transition-state theory on rev-vdW-DF2//r2SCAN+rVV10 gives the reaction O-[C5H13O2Si]* + MoO2Cl2 → O-MoOCl2(O[C5H13O2Si])* at a full inhibitor layer of trimethoxy(propyl)silane (bound by Si(nPr)(OMe)3 + H* → SiC5H13O2* + CH4O; 2.8 per nm²) on a-SiO2 with an OH site density of 4.1 sites/nm² (1.45 nm² slab cell, gas phase at 10 Pa) (remark: not checked against measurements; one patch of a glass that a learned potential made; the product can fall back, so it assumes a further step that takes 1 s; the slab has a lower form; with estimated vibrations) a common logarithm of the net per-site reaction rate in s⁻¹ at 250 °C, competition from other reactions ignored of -13.1, a common logarithm of the net per-site reaction rate in s⁻¹ at 400 °C, competition from other reactions ignored of -13.4 and a common logarithm of the net per-site reaction rate in s⁻¹ at 550 °C, competition from other reactions ignored of -13.6.